ionization of [Ru(C$_2$H$_3$O$_2$)(H$_2$O)$_5$]²⁺ in water to H⁺ and the conjugate base [Ru(C$_2$H$_3$O$_2$)(OH)(H$_2$O)$_4$]⁺, ligand, in any protonation state: acetate by LC-ωPBE-D3(BJ)/SMD//B3LYP-D4 with no outer waters and a literature proton hydration energy (remark: the same calculation in ωB97M-V/SMD missed its lab check; the method's mean absolute error on like measurements is 4.1 log units; a structure keeps a stray imaginary mode) → acid dissociation constant (pKa) at 25 °C -0.8
reaction Rh(cod)(Cp)* → Rh(cyclo[CH2CH2CHCHCH2CHCHCH])(Cp)* + H* on Rh(111) precovered with 1.3 (Cp) per nm², 1.57 nm² cell, cod: 1,5-cyclooctadiene by rev-vdW-DF2 → C–H distance in the transition state, breaking bond 1.54 Å, imaginary frequency of the transition state (magnitude, rigid slab) 856 cm^-1, net atomic Bader charges summed over the adsorbate in the transition state 0.02 e, ZPVE correction to the forward barrier height -0.13 eV
Si(001)-(2×1) surface terminated with hydrogen except at the reaction site, band of the Si-Cl stretch of Cl bonded to Si (mixed with the motion of the slab's own bonds; 2 modes per cell) at the reacting site after the step SiH2Cl2(g) → SiH2Cl* + Cl* (at the two atoms of one dimer (bare Si and bare Si)), cell area 2.4 nm² by r2SCAN+rVV10 (remark: the product may have lower forms) → mean internuclear distance r of the bonds taking part in the stretch 2.072 Å, Cartesian interatomic force constant along the bond 13.8 eV/Å², share of the assigned vibration in the band 73 %
SiH$_3$(NiPr$_2$) precursor or reactant on an unpassivated monoclinic HfO$_2$($\bar{1}$11) surface, coverage 0.76 per nm², reacted: split into SiC6H16N (on O) and H (on Hf), 1 Si-H bond opened by r2SCAN+rVV10 (remark: not checked against measurements; other products may be lower) → reactive adsorption energy E$_{ads}$ vs. gas-phase adsorbate (more negative = stronger binding) -1.86 eV
ZrOCl + Cl⁻ channel of DEA to gaseous ZrOCl$_2$ by ωB97M-V//ωB97X-D3(BJ) (remark: not checked against measurements) → thermochemical threshold at 0 K 1.54 eV
Mo at the Σ5 (310)[001] symmetric tilt grain boundary in fcc Ir, substituting for Ir, 4.28 solute atoms per nm² by r2SCAN + Landauer transport (remark: this method missed its lab check on pure metals' clean boundaries; may not be converged) → segregation-induced change in GB specific resistance 0.172 fΩ m², Sharvin-corrected specific resistance 0.961 fΩ m², average probability of electron reflection 66.3 %, Landauer conductance per unit area 0.6896 ×10¹⁵ S/m²
ZrO$_2$:Al (12.5 cat%) in the monoclinic P21/c phase with compensating V_O on 3.12% of sites, fully relaxed, single Zr$_{28}$Al$_4$O$_{62}$ SQS by HSE06 → mean strain-clamped static permittivity, electronic plus ionic 19.1, smallest eigenvalue of the static ε$_r$ tensor at zero strain change 16.2, intermediate principal static dielectric constant at constant strain 20.2, maximum principal static dielectric constant, strain-clamped 20.9
chlorine adatom on the clean RuAl (110) surface, coverage of 1.00 nm⁻² by r2SCAN+rVV10 → slab deformation energy 0.10 eV, interaction energy between the deformed adsorbate and the deformed surface -3.90 eV, ΔE$_c$,nl on adsorption (nonlocal dispersion term) -0.16 eV, ΔZPE of adsorption 0.03 eV, highest adsorbate harmonic frequency 329 cm^-1
methylated amorphous SiO2 (a model of SiOCH), with 2.8 Si-CH3 and 1.4 OH per nm², reaction Ru(tmm)(CO)3 → Ru(tmm)(CO)2* + CO (Ru(tmm)(CO)3 = tricarbonyl(trimethylenemethane)ruthenium) at a full inhibitor layer of (dimethylamino)dimethyl(3,3,3-trifluoropropyl)silane (bound by SiMe2(C2H4CF3)(NMe2) + H* → SiC5H10F3* + C2H7N; 0.7 per nm²), 1.45 nm² cell, gas at 10 Pa by transition-state theory on HSE06-D3(BJ)//r2SCAN+rVV10 (remark: not checked against measurements; one patch of a glass that a learned potential made; the slab may have a lower form; with estimated vibrations) → k$_B$ T² d ln k/dT for the reaction from the adsorbed state at 250 °C 1.93 eV, log10 of the surface reaction rate constant relative to the adsorbed state, k in s⁻¹, T = 250 °C -5.5, log10 of the reverse rate constant in s⁻¹ at 250 °C 12.5, E$_a$ for desorption of the gaseous product (Arrhenius, 250 °C) 0.11 eV, log10 of the desorption rate constant of the gaseous product in s⁻¹ at 250 °C 12.9, log10 of the reactive uptake coefficient at 250 °C -18.2
CCHCCHO* + O* -> CCHCCO* + OH* on Ru (10$\bar{1}$1) by rev-vdW-DF2 (remark: not checked against measurements) → ΔE$_r$ (each adsorbed species calculated separately) 0.51 eV
wurtzite GaN (P63mc), Sn on Ga's site next to a vacancy of Ga, net spin 3 μB at charge +1 and 2 μB at charge 0 by DD-r2SCAN (remark: the spin is unsure) → (+/0) donor level above the valence band 1.18 eV, (+/0) donor level below the conduction band 2.51 eV
SiHF$_3$ adsorbed on the Si-terminated (112) surface of tetragonal WSi$_2$ by rev-vdW-DF2 → d$_{max}$(F-Si) within the adsorbate 1.59 Å, internal Si-H bond length of the adsorbate 1.47 Å
isolated neutral Ne–Re atom pair, lowest-lying state found, taken as positive with the positive pole at Re by scalar-relativistic r2SCAN → permanent dipole moment (PDM) at R = 0.6 Å -0.27 D, permanent dipole moment (PDM) at R = 0.7 Å -1.86 D, permanent dipole moment (PDM) at R = 0.8 Å -1.93 D, permanent dipole moment (PDM) at R = 0.9 Å -2.27 D, permanent dipole moment (PDM) at R = 1 Å -3.46 D, permanent dipole moment (PDM) at R = 1.1 Å -3.46 D
gaseous SbH2(SiMe3), name: dihydrido(trimethylsilyl)antimony by ωB97X-D3(BJ) → E$_{ZPE}$ 3.425 eV
aqueous-phase H$_2$O$_2$ oxidation of the Si-Si bond in SiH(OH)-Si on a silicon (100) surface modeled by an edge of a ten-atom silicon cage with H termination, multistep oxidation in 1 M etchant with 3 extra explicit solvent waters by ωB97M-V/C-PCM//B3LYP-D4 (remark: this method missed its lab check) → activation free energy at 25 °C (largest rise from the reactants or any earlier minimum) 85.1 kJ mol⁻¹, decadic logarithm of the Eyring–Polanyi rate per bond in s⁻¹ at 25 °C with etchant at 1 mol dm⁻³ -2.1
amorphous gallium zinc oxide with an atomic Ga:Zn ratio of 1:5, O atom (bonded to 4 Zn at 1.91 to 2.02 Å) (the lower in coupling of 2 such), sample 2, generated by quenching, no defect introduced by r2SCAN (remark: such values missed their lab check; a learned potential made the glass) → ¹⁷O quadrupole coupling C_Q (eQV_zz/h) -1.89 MHz, electric field gradient asymmetry parameter 0.73
Ge(100)-(2×1):H with one H bonded to each Ge of every dimer, band of the N-C stretch of CH3 bonded to N (mixed with the C-C stretch of CH3 bonded to C; skeletal bend at Hf bonded to Ge and three N; the lower in wavenumber of 2 such; 3 modes per cell) at the reacting site after the step Ge-H* + Hf(NEtMe)4 → Ge-Hf(NEtMe)3* + HNEtMe, cell area 1.3 nm² by PBEsol (remark: the product may have lower forms) → intensity-weighted band centre (harmonic) 1004 cm^-1
interstitial oxygen in amorphous indium gallium zinc oxide (In:Ga:Zn = 1:1:4), electron chemical potential at the CBM, ½O$_2$ as the reservoir by HSE06 (relaxed in HSE06) (remark: a learned potential made the glass; not checked against measurements, and a related check on crystals missed) → root-mean-square deviation of the formation energy from its site average, charge 0 0.21 eV, root-mean-square deviation of the formation energy from its site average, charge -1 0.23 eV, root-mean-square deviation of the formation energy from its site average, charge -2 0.38 eV
β-Ga$_2$O$_3$ (#12), F–vacancy defect pair (F$_\text{O}$–V$_\text{O}$), lowest-energy state along the hop path by r2SCAN (remark: a rival form or path lies close; not checked against measurements) → P$_{min}$ (q = +1, E$_F$ at VBM), lowest principal value of the elastic dipole tensor P$_{ij}$ (P > 0 for expansion) -9.3 eV, median eigenvalue of P$_{ij}$ for q = +1 and E$_F$ = E$_v$ (positive = lattice expansion) -1.1 eV, P$_1$ in the +1 charge state for E$_F$ = E$_v$ (elastic dipole principal values ordered P$_1$ ≥ P$_2$ ≥ P$_3$, positive for dilatation of the crystal) 1.7 eV
amorphous In-Ga-Zn-O (In:Ga:Zn = 10:1:1), In atom (neighbours O at 2.13, 2.16, 2.17, 2.17 and 2.64 Å; H at 1.80 Å; nearest metal In at 3.22 Å; 1.8 Å from the defect) at interstitial H (charge -1; as H on metal; nearest metals In at 1.8 Å, In at 1.8 Å, In at 3.2 Å, In at 3.3 Å and In at 3.5 Å) by r2SCAN (remark: not checked against measurements; a learned potential made the glass; usually not the lowest form at this charge; includes a lasting rearrangement of the glass; without the cell's charged background, about 0.2 eV higher per unit of positive charge; with the core hole its sign may differ) → ΔE$_B$(In 1s, initial state) with respect to the pristine-film In average 0.20 eV, defect-induced initial-state shift in the In 1s binding energy of the same atom -0.07 eV
perovskite SrTiO$_3$:Ba (4 Ba_Sr per 8 f.u.), one quasi-random cell, (001) film clamped to the lattice of SrVO3, space group P42mc, pseudocubic axes a ≤ b, single domain at 0 K and fixed strain by LDA (remark: the same calculation in r2SCAN+rVV10 missed its lab check; for one orientation of the dopants; the cell is polar, so this may be a frozen ferroelectric's response; r2SCAN+rVV10 missed a lab check of how strain shifts anatase's soft mode; omits the quantum motion that keeps real SrTiO3 non-polar) → out-of-plane ΔP at 1 MV/cm (softer polarity) 2.23 μC cm⁻², stored energy density at an out-of-plane field of 1 MV/cm in the softer direction 1.13 J/cm³
pristine Mo(110) surface, reaction F* + BF2* → BF3 (ligand's removal by a reducing agent's fragment; following BF3 → BF2* + F*; the grafted B is bonded to two Mo of the surface), 1.12 nm² surface cell by transition-state theory on r2SCAN+rVV10 (remark: not checked against measurements; the products lie above the transition state) → log10 of the rate constant in s⁻¹ at 100 °C 7.3, log10 of the rate constant in s⁻¹ at 200 °C 8.3, log10 of the rate constant in s⁻¹ at 300 °C 9.0, log10 of the rate constant in s⁻¹ at 400 °C 9.4
bare α-MoO3(010), ligand transfer O* + SO2Cl2 → O-SO2Cl* + Cl*, which hands Cl to a top Mo atom (originally bonded to 6 O), 1.29 nm² cell by r2SCAN+rVV10 (remark: the slab may be too thin) → Bader charge of the reacting Mo at the TS 2.77 e, Bader charge of the reacting O at the TS -0.83 e, Bader charge of the reacting S at the TS 2.98 e, Bader charge of the reacting Cl at the TS -0.39 e
interstitial Sr atom in organosilicate glass (SiCOH) with 25% CH$_2$ bridges, defect charge +1, E$_F$ at mid-gap, mean over cells (lowest-energy site in each) by DD-PBE0 on r2SCAN geometries (remark: not checked against measurements; the glass is a bond-switching model) → solution energy relative to an isolated Sr atom -1.89 eV
zinc-blende-type AlN alloyed with Ga at a cation fraction of 83.3%, fully relaxed, single Ga$_{40}$Al$_8$N$_{48}$ SQS by HSE06 on r2SCAN+rVV10 geometries (remark: not checked against measurements) → relative energy with respect to the wurtzite phase 21.4 meV per formula unit
titanium-doped tetragonal-phase ZrO$_2$ (P42/nmc), doping level 12.5% of cation sites, epitaxially strained to the (111) plane of the polar phase at -2% biaxial strain, in its own lowest-energy orientation, single Zr$_{28}$Ti$_4$O$_{64}$ SQS by r2SCAN+rVV10 (remark: this method missed its lab check; the tetragonal cell is distorted, and is tetragonal only on average) → mean strain-clamped static permittivity, electronic plus ionic 44.4, static permittivity normal to the film at fixed strain, with its fourfold axis at about 55° to the film's normal 49.7, smallest eigenvalue of the static ε$_r$ tensor at zero strain change 19.9, intermediate principal static dielectric constant at constant strain 48.9, maximum principal static dielectric constant, strain-clamped 64.5
ZrO$_2$:Mg (3.12 cat%) in the monoclinic P21/c phase with compensating V_O on 1.56% of sites, epitaxially strained to the (111) plane of the polar phase at +2% biaxial strain, in its own lowest-energy orientation, single Zr$_{31}$MgO$_{63}$ SQS by r2SCAN+rVV10 → mean Mg charge state from Bader partitioning, positive for electron loss 1.77 e, mean Zr charge state from Bader partitioning, positive for electron loss 2.68 e, mean O charge state from Bader partitioning, positive for electron loss -1.34 e
reaction Ir(C2H4)2(Cp)* + H* → Ir(C2H4)2* + CpH* on Si-terminated IrSi(011) (axes b < a < c) by r2SCAN+rVV10//rev-vdW-DF2 (remark: the same calculation in rev-vdW-DF2 missed its lab check; an adsorbed state has a lower form, perhaps behind a barrier; the path may rise further; only an estimate, as no saddle converged) → E$_{TS}$ − E$_{IS}$, with the reactants adsorbed separately as the initial state 1.30 eV
layered hexagonal (held flat) Al0.67Sc0.33N with Hf on 12.5% of the cation sites and compensating vacancies on 4.17% of the cation sites, stress-free, one quasi-random Al24Sc16Hf6N48 cell by r2SCAN+rVV10 (remark: not checked against measurements) → relative energy with respect to the wurtzite phase 38.0 meV per formula unit
gaseous Co(NH2)(chd)⁻, anion of: amido(1,3-cyclohexadiene)cobalt by ωB97M-V//ωB97X-D3(BJ) (remark: a ground state's spin is unsure) → ground-state multiplicity 4
amorphous InGaZnO4 (cooled at 270 K/ps), O atom (bonded to 2 In, 1 Ga and 1 Zn; 3.34 Å from the defect) at an O vacancy (charge +2; the missing O was bonded to 3 In and 1 Zn; nearest metals In at 1.8 Å, Zn at 2.2 Å, In at 2.4 Å, In at 2.6 Å and Zn at 3.3 Å) by r2SCAN (remark: such values missed their lab check; a learned potential made the glass; includes a lasting rearrangement of the glass) → ¹⁷O quadrupole coupling C_Q (eQV_zz/h) -1.77 MHz, electric field gradient asymmetry parameter 0.69
gas-phase dissociative ionization e⁻ + InMe(hfac) → In(hfac)⁺ + CH3 + 2 e⁻, hfac: hexafluoroacetylacetonato by B2GP-PLYP-D3(BJ)//ωB97X-D3(BJ) (remark: not checked against measurements) → thermochemical threshold at 0 K 9.56 eV